Calculated properties

RPBE//rev-vdW-DF2 run on elementary step CH3N(CH2)CH3* + * → N(CH3)2* + CH2* on Al-terminated Al3Ta(110) (remark: not checked against measurements) finished: reaction energy with each species adsorbed separately = -0.38 eV
HISS run on α-quartz SiO2 in P3221, Sb on Si's site, net spin 1 μB at charge 0 and 0 μB at charge -1, in a metastable form at charge 0 (remark: such barriers missed their lab check, and real ones can be far lower) finished: classical barrier to electron trapping by the defect in charge state 0, from configuration-coordinate curves = 1.09 eV, Marcus barrier for conduction-band electron capture by the 0 charge state = 1.02 eV, non-radiative hole-capture barrier by Marcus theory, starting from charge state -1 = 1.64 eV
r²SCAN+rVV10 run on phosphosilicate glass with one P to eight Si (modelled as Si32P4O74), reaction Si-O + HBr → Si-Br + H-O of one molecule with one Si-O bond, mean over 3 typical bonds (remark: this method missed its lab check on reaction energies; the glass is a bond-switching model; at some sites the attacked bond doesn't fully break) finished: net reaction energy E_rxn (reference: molecule in vacuum and empty glass matrix, negative values favorable) = 1.05 eV
r²SCAN + T-matrix run on AlSb (aluminum antimonide) in F-43m, C dopant on an Al site (C_Al), defect charge of +1 (remark: not checked against measurements; the defect's scattering is probably a little low; a weak resonance can come from the cell's size) finished: frequency of resonant phonon scattering = 3.1 THz
BEEF-vdW on rev-vdW-DF2 geometries run on bare Ag(111), ordered monolayer of the phosphonic acid C12H27O3P (R-PO(OH)2 → RPO3H* + ½ H2, R = dodecyl), 3.97 molecules per nm², 2 per cell (remark: not checked against measurements) finished: ΔE_rxn per molecule (vs uncoated surface + gas, negative if favourable) = -1.37 eV, work function of the bare surface = 4.67 eV
r²SCAN with HSE06 band edges run on B4C in Cm, interstitial As (remark: a lower state may be missing) finished: ZPL energy for electron capture by the 0 charge state = 1.95 eV, relaxation energy for electron capture in charge state 0 = 0.87 eV, 300 K emission peak width (FWHM) for capture of a CBM electron by the 0 charge state = 0.56 eV
ωB97M-V/SMD//B3LYP-D4 with no outer waters run on water-solvated [Ti(C2H3O2)(OH)3(H2O)] complex, distorted octahedral, singlet, ligand bound by 2 carboxyl O; ligand, in any protonation state: acetate finished: highest occupied orbital eigenvalue εH = -11.030 eV, LUMO energy level (E_LUMO, potentially a diffuse state) = 0.478 eV, ΔG_solv (implicit solvent) = -110.3 kJ/mol, μ = 7.56 D
HISS run on wurtzite gallium nitride in P63mc, Ru dopant on a Ga site (Ru_Ga), net spin moment: 0 μB for charge +1, 1 μB for charge 0 (remark: such values missed their lab check) finished: Franck–Condon energy EFC in final charge state +1, from the ground-state geometry of initial charge state 0 = 0.74 eV, SHR in charge state +1, from the geometry of charge state 0 = 14, effective phonon energy at charge +1, +1/0 configuration coordinate = 49 meV, Franck–Condon energy EFC in final charge state 0, from the ground-state geometry of initial charge state +1 = 0.75 eV, SHR in charge state 0, from the geometry of charge state +1 = 14, effective phonon energy at charge 0, +1/0 configuration coordinate = 47 meV
HSE06 hybrid DFT run on one F atom replacing one O atom in amorphous In-Ga-Zn oxide (In:Ga:Zn atomic ratio 4:2:3), O site, pre-defect bonds to In of 2.05/2.10/2.11 Å, EF = EC, vs. ½F2 and ½O2 (remark: a learned potential made the glass; not checked against measurements; one site in one model) finished: E^f (q = +1) = -1.10 eV, E^f (q = -1) = 0.27 eV
r²SCAN+rVV10//rev-vdW-DF2 run on the reaction IrCl(CO)3* → Ir(CO)3* + Cl* on Si-terminated IrSi(011) (axes b < a < c) (remark: this method puts whole depositions too far uphill) finished: reaction energy with each species adsorbed separately = -1.04 eV
r2SCAN meta-GGA run on amorphous mixed oxide of indium, gallium and zinc in the atomic proportions 3:1:1, O atom (bonded to 1 In, 1 Ga and 2 Zn; 3.67 Å from the defect) at an O vacancy holding one H (charge -1; as H on metal; the missing O was bonded to 2 In and 2 Zn; nearest metals Ga at 1.6 Å, In at 1.6 Å, Zn at 2.1 Å, Ga at 3.2 Å and Zn at 3.4 Å) (remark: such values missed their lab check; a learned potential made the glass; it may ionize in a larger cell; metals trap two of the electrons, and in HSE06 such forms are almost never as stable as charge +1) finished: nuclear quadrupole coupling constant C_Q of ¹⁷O = -2.56 MHz, η (EFG) = 0.34
GGA-PBEsol run on HfPtAl in P-62c, r2SCAN structure finished: resistivity–mean free path product for transport along a, constant-λ approximation = 53.9 ×10⁻¹⁶ Ω m², product of bulk resistivity and electron mean free path for current along c, with constant mean free path = 14.2 ×10⁻¹⁶ Ω m², product of bulk resistivity and electron mean free path ρ0λ (constant λ, conductivity averaged over directions) = 27.9 ×10⁻¹⁶ Ω m²